ordered In$_{0.5}$Ga$_{0.5}$S$_{0.75}$Se$_{0.25}$ [Cm] was studied in DFT-LDA (remark: doubtful: it includes the strain energy of another functional's geometry), where its heat of formation equals -0.60 eV/atom.

TiSiO4 [P-421m] was studied in GGA-PBEsol, where its heat of formation equals -2.88 eV/atom.

Within BEEF-vdW, Y$_4$GeBiTe$_2$ [P2/m] is found to have a heat of formation of -1.15 eV/atom.

Within GGA-PBEsol, Al$_5$AsTe$_2$Se$_2$ [Immm] is found to have a heat of formation of -0.32 eV/atom.

Within rev-vdW-DF2, NbV$_3$O$_{10}$ [Pm] is found to have a heat of formation of -2.52 eV/atom.

Cu3Ag2Cd [Cmmm] was studied in r²SCAN, where its heat of formation equals 0.10 eV/atom.

Within HSE, CdGePAs [I2$_1$2$_1$2$_1$] is found to have a heat of formation of -0.15 eV/atom.

Within MS0, Zr3PAs [Cmcm] (remark: doubtful: it includes the strain energy of another functional's geometry) is found to have a heat of formation of -1.02 eV/atom.

CdPb3Ta4O14 [R-3m] was studied in HSE, where its heat of formation equals -2.35 eV/atom.

TaRh$_2$ [Cmmm] was studied in optB88-vdW, where its heat of formation equals -0.59 eV/atom.

Ag2Al2STe3 [C2] was studied in r²SCAN, where its heat of formation equals -0.54 eV/atom.

MgAg$_2$TiS$_4$ [I$\bar{4}$] was studied in PET-OMat-S+D3(BJ) (machine-learned potential), where its heat of formation equals -0.88 eV/atom.